First-principles data

With r2SCAN+rVV10, we obtain for a free-standing (101) film of 8 cation layers cut from polar orthorhombic (Pca21) Hf0.5Zr0.5O2 (polar axis c, Hf and Zr in alternate planes, with 4 H2O taken up on each face per 37 Å² cell) (remark: not checked against measurements; it may have no barrier to the lower form; some molecules are loosely bound and turn easily; sensitive to the arrangement of H; only metastable) a vacuum level offset ΔE_vac (positive polar face minus negative polar face) of -2.24 eV and an IP − IP_bare (each from the bulk valence band edge and averaged over both faces) of -1.13 eV. Calculations on an unsupported 8-cation-layer (001) slab cleaved from ferroelectric o-HfO2 (Pca21) (2 adsorbed H2O per face in a 26 Å² cell, negative face given 1 H⁺ taken from the positive face, polar direction c) with LDA on r2SCAN+rVV10 geometries (remark: not checked against measurements; sensitive to the arrangement of H) yield a vacuum level offset ΔE_vac (positive polar face minus negative polar face) of 0.80 eV. Calculations on a free-standing (011) film of 8 cation layers cut from polar orthorhombic (Pca21) ZrO2 (polar axis c, with 3 HCl taken up on each face per 38 Å² cell) with r2SCAN on r2SCAN+rVV10 geometries (remark: not checked against measurements; it may have no barrier to the lower form; some molecules are loosely bound and turn easily; sensitive to the arrangement of H; only metastable) yield a vacuum level offset ΔE_vac (positive polar face minus negative polar face) of -1.16 eV.